First-principles data

GGA-PBEsol gives Cd substituting for Ag (next to 6 Ag and 6 Pt) in Pt2Ag3 (R-3m) (1 in 21) a ΔE_sub of -0.58 eV.
SCAN+rVV10 predicts that Cl substituting for As in CdAs2 (I4122) (1 in 16) (remark: doubtful: it includes the strain energy of another functional's geometry) has a ΔE_sub of 0.40 eV.